Computed values

| Crystal | Symmetry | Method | Result |
|---|---|---|---|
| Fe2Sr2OS2F2 | I4/mmm | HSE06 hybrid DFT | theoretical min. direct gap 3.05 eV |
| ReS2O9Cl | P-1 | HSE06 hybrid DFT | theoretical min. direct gap 4.03 eV; theoretical band gap in the presence of spin-orbit coupling 3.95 eV; theoretical smallest direct gap including spin–orbit coupling (SOC) 3.96 eV |
| BiEuSr2Na3Sb2 | Amm2 | HSE06 hybrid DFT | theoretical min. direct gap 1.15 eV |
| CuWO3F2 | P21/m | HSE06 hybrid DFT | theoretical min. direct gap 4.52 eV; theoretical band gap in the presence of spin-orbit coupling 4.40 eV |